Simulation summary

According to RPBE//rev-vdW-DF2, the reaction of adsorbed BF with adsorbed H to form adsorbed HF and adsorbed B on rhodium (100) (remark: not checked against measurements) has a reaction energy (each species adsorbed separately) of 1.26 eV.
According to rev-vdW-DF2, the reaction AlCpI2* → AlI2* + (Cp)* on Al/Cu-terminated θ-CuAl2(101) (remark: this method puts whole depositions too far uphill) has a reaction energy (each species adsorbed separately) of 0.25 eV.
According to rev-vdW-DF2//r²SCAN+rVV10, the reaction SnCl2(g) → SnCl2* (addition to dangling bonds; the Sn atom bridges the two sites) at neighbouring atoms of two dimers in one row (bare Ge and bare Ge) on 2×1 reconstruction of the clean Ge(001) surface (lateral cell area of 2.56 nm²) (remark: not checked against measurements; other bonds change too) has a reaction energy (from the separated reactants to the product) of -1.75 eV.
According to r²SCAN+rVV10//rev-vdW-DF2, the reaction Ru(Me-amd)2(CO)2* → Ru(Me-amd)(CO)2* + Me-amd* on Ru(10-15) precovered with 23.6 B per nm² (1.69 nm² cell, Me-amd: N,N'-dimethylacetamidinate) (remark: this method puts whole depositions too far uphill; the search may have missed a lower arrangement of the layer) has a reaction energy (each species adsorbed separately) of -4.43 eV.
At the r²SCAN+rVV10//rev-vdW-DF2 level, the reaction Hf(NH2)Cp2Cl* → Hf(NH2)Cp2* + Cl* on Hf/N-terminated HfN(100) (remark: this method puts whole depositions too far uphill) shows a reaction energy (each species adsorbed separately) of -0.02 eV.
At the HSE06-D3(BJ)//r²SCAN+rVV10 level, the reaction SbH3(g) → SbH2* + H* (dissociative adsorption) at two neighbouring atoms of a step's edge (bare Si and bare Si) on otherwise hydrogen-covered silicon (001)-(2×1) surface with SB steps in the nonrebonded configuration (lateral cell area of 4.73 nm²) (remark: not checked against measurements) shows a reaction energy (from the separated reactants to the product) of -2.94 eV.
At the rev-vdW-DF2 level, the dissociation of adsorbed CHCHCHCHCCH into adsorbed CHCHCCHCCH and H on Ir(100) (remark: not checked against measurements) shows a reaction energy (each species adsorbed separately) of -0.09 eV.
At the RPBE//rev-vdW-DF2 level, the reaction Ni(C2H4)Cl* → NiCl* + C2H4* on Al-terminated NiAl(100) (remark: this method puts whole depositions too far uphill) shows a reaction energy (each species adsorbed separately) of -0.37 eV.
According to RPBE//rev-vdW-DF2, the reaction TiCp2* → Ti(Cp)* + (Cp)* on Si/Ti-terminated Ti5Si3(0001) (remark: this method puts whole depositions too far uphill; the program warned about an electronic state) has a reaction energy (each species adsorbed separately) of -0.88 eV.
At the rev-vdW-DF2 level, Si2H6* → SiH3SiH2* + H* on Si-terminated HfSi(210) (b < c < a) (remark: not checked against measurements; an adsorbate has partly split) shows a reaction energy (each species adsorbed separately) of -0.22 eV.
According to r²SCAN+rVV10//rev-vdW-DF2, the reaction Si(CH3)2* → SiCH3* + CH3* on Pt(111) (remark: not checked against measurements) has a reaction energy (each species adsorbed separately) of -0.58 eV.
At the r²SCAN on r²SCAN+rVV10 geometries level, the reaction Ga-O + CH3OH → Ga-OCH3 + H-O of one molecule with one Ga-O bond in amorphous InGaZnO4 (lowest found in a search over such bonds) (remark: the same calculation in r2SCAN+rVV10 missed its lab check on reaction energies; a learned potential made the glass; the search is unsure in glasses with a metal) shows a reaction energy (from the free gas and the empty glass, negative if favourable) of 0.49 eV.
At the rev-vdW-DF2 level, the reaction SiHCl3* → SiHCl2* + Cl* on Ru/Si-terminated CsCl-type RuSi(110) with 6.2 CO per nm² preadsorbed (lateral cell area: 0.97 nm²) (remark: not checked against measurements; the surface itself rearranges) shows a reaction energy (each species adsorbed separately) of -0.65 eV.
According to r²SCAN+rVV10//rev-vdW-DF2, the reaction AlH(Cp)* → Al(Cp)* + H* on Al-terminated D023-ZrAl3(110) (remark: this method puts whole depositions too far uphill) has a reaction energy (each species adsorbed separately) of -0.01 eV.
At the RPBE//r²SCAN+rVV10 level, the etch step (*O)2Si(OH)2 + H2O(g) → (*O)Si(OH)3 + *OH (H2O breaking the Si-O back bond, with a neighbouring group of the surface as the proton's relay; once the site has reacted with 1 H2O) on amorphous SiO2 with 1.4 free OH per nm² (at the Si that starts bonded to O at 1.61, O at 1.63, O at 1.63 and O at 1.64 Å, whose 1.63 Å bond breaks, 1.45 nm² cell) (remark: not checked against measurements; one patch of a glass that a learned potential made; one site of one small amorphous model; other bonds change too; the surface is metastable, as it has a lower form) shows a reaction energy (from the separated reactants to the product) of 1.10 eV.
According to rev-vdW-DF2, the reaction Si3H8* → SiH3SiH2* + SiH3* on Si-terminated MnP-type RhSi(011) (axes b < a < c) precovered with 4.4 PF3 per nm² (lateral cell area: 1.58 nm²) (remark: not checked against measurements; it may split as it lands; an adsorbed state may be short-lived) has a reaction energy (each species adsorbed separately) of -0.48 eV.
At the RPBE//rev-vdW-DF2 level, HCOOH* → COOH* + H* on Mo(321) precovered with 5.4 I/nm² (lateral cell area: 1.11 nm²) (remark: not checked against measurements; the layer rearranges into a higher form than its reference, and a lower one may exist) shows a reaction energy (each species adsorbed separately) of -0.68 eV.
At the r²SCAN+rVV10//rev-vdW-DF2 level, the surface reaction Ni(C2H5)Cl* + H* → NiCl* + C2H6* on the Al-terminated Ni2Al3(10-11) surface (remark: this method puts whole depositions too far uphill) shows a reaction energy (each species adsorbed separately) of 0.21 eV.
At the RPBE//r²SCAN+rVV10 level, the ligand transfer F* + SiH2Cl2 → Cl* + SiH2FCl, which hands Cl to a top Ga atom (originally bonded to 3 F and 2 O) on fluorine-passivated β-Ga2O3(010) with 11.6 fluorine atoms per nm² (A = 1.37 nm² per surface cell) (remark: not checked against measurements; the ligand ends on another atom; the surface is metastable, as it has a lower form) shows a reaction energy (from the most strongly bound state found to the separated products) of -0.05 eV.
At the r²SCAN on r²SCAN+rVV10 geometries level, the reaction Si-H + H2 → Si-H + H2 of one molecule with one Si-H bond in silicon-rich hydrogenated amorphous silicon nitride (SiN:H) with 13% H (modelled as Si52N56H16) (mean over 3 typical bonds) (remark: the same calculation in r2SCAN+rVV10 missed its lab check on reaction energies; the glass is a bond-switching model; an exchange, so it measures only a rearrangement of the glass) shows a reaction energy (from the free gas and the empty glass, with the by-product removed to the gas, negative if favourable) of 0.00 eV.
At the rev-vdW-DF2 level, MoI* + * → Mo* + I* on Si-terminated Mo5Si3(110), with * a surface site (remark: this method puts whole depositions too far uphill) shows a reaction energy (each species adsorbed separately) of 0.61 eV.
At the r²SCAN+rVV10 level, the reaction OH* + NH3 → NH2* + H2O (surface group's replacement) on hydroxylated (0001) slab of hexagonal La2O3 bearing 10.0 OH per square nanometer of surface (lateral cell area of 1.20 nm²) (remark: not checked against measurements; the product isn't quite the equation's) shows a reaction energy (from the separated reactants to the separated products) of 1.68 eV, a reaction energy (from the separated reactants to the adsorbed products, before desorption) of 0.76 eV and a desorption energy of the gaseous product of 0.92 eV.
At the r²SCAN+rVV10//rev-vdW-DF2 level, the surface reaction Ti(CH3)Cl3* + H* → TiCl3* + CH4* on the Al-terminated Al3Ti(110) surface (remark: this method puts whole depositions too far uphill; may include the slab's own magnetism) shows a reaction energy (each species adsorbed separately) of -0.18 eV.
At the r²SCAN+rVV10 level, the reaction O-H* + TiCl4 → O-TiCl3* + HCl (first ligand exchange) on OH-terminated amorphous Al2O3 (7.2 OH/nm²) (lateral cell area of 1.11 nm²) (remark: not checked against measurements; one patch of a glass that a learned potential made; other bonds change too) shows a reaction energy (from the separated reactants to the separated products) of -0.95 eV, a reaction energy (from the separated reactants to the adsorbed products, before desorption) of -1.19 eV and a desorption energy of the gaseous product of 0.24 eV.
According to rev-vdW-DF2, cleavage of SiH2I2* into SiHI2* + H* on a tetragonal WSi2(112) slab terminated by Si and pre-covered by 6.4 CH per nm² (lateral cell area: 1.24 nm²) (remark: not checked against measurements; the surface itself rearranges; the layer rearranges into a higher form than its reference, and a lower one may exist) has a reaction energy (each species adsorbed separately) of -0.93 eV.
According to rev-vdW-DF2, the loss of one H atom from adsorbed CH3CHO to the Al/Ru-terminated RuAl(110) surface, leaving CH3CO* and H* (remark: not checked against measurements) has a reaction energy (each species adsorbed separately) of -0.60 eV.
At the HSE06-D3(BJ)//r²SCAN+rVV10 with a CCSD(T) cluster correction level, the reaction GeH3(g) + H* → GeH4(g) (abstraction by a radical) at a surface Ge atom next to Ge on H-passivated Si(001)-2×1 (lateral cell size 2.36 nm²) (remark: not checked against measurements) shows a reaction energy (from the separated reactants to the separated products) of -0.54 eV, a reaction energy (from the separated reactants to the adsorbed products, before desorption) of -0.81 eV and a desorption energy of the gaseous product of 0.27 eV.
According to RPBE//r²SCAN+rVV10, the reaction Zn(CH3)2(g) → ZnCH3* + CH3* (dissociative adsorption; ZnCH3 goes to the P atom and CH3 to the Ga atom) at two bonded surface atoms (bare Ga and bare P) on clean GaP(110) slab (lateral cell size 1.25 nm²) (remark: not checked against measurements) has a reaction energy (from the separated reactants to the product, at the best site found) of -0.51 eV.
According to RPBE//rev-vdW-DF2, the reaction P(CH3)2* → PCH3* + CH3* on Al/Cu-terminated η2-CuAl(001) (axes b < c < a) (remark: not checked against measurements) has a reaction energy (each species adsorbed separately) of -0.18 eV.
At the rev-vdW-DF2//r²SCAN+rVV10 level, the ligand transfer F* + PCl3 → Cl* + PFCl2, which hands Cl to a top Zn atom (originally bonded to 4 F and 1 O) on fluorinated wurtzite ZnO(10-10) with 11.9 F/nm² (A = 1.34 nm² per surface cell) (remark: not checked against measurements; the product has a lower form; the surface is metastable, as it has a lower form) shows a reaction energy (from the separated reactants to the separated products) of 0.12 eV and a desorption energy of the gaseous product of 0.48 eV.
At the optB88-vdW//rev-vdW-DF2 level, the reaction SiCl3F* → SiCl2F* + Cl* on Si-terminated ZrSi2(021) (axes c < a < b) (remark: not checked against measurements) shows a reaction energy (each species adsorbed separately) of -1.50 eV.
At the r²SCAN+rVV10 level, the reaction AsH3(g) → AsH2* + H* (dissociative adsorption; AsH2 goes to the Al rest atom and H to the Al adatom) at an adatom and the nearest rest atom (bare Al and bare Al) on clean AlN(0001)-2×2 with Al adatoms (1.00 nm² cell) (remark: not checked against measurements; one fragment hasn't reached its own site; other bonds change too) shows a reaction energy (from the separated reactants to the product) of -2.17 eV.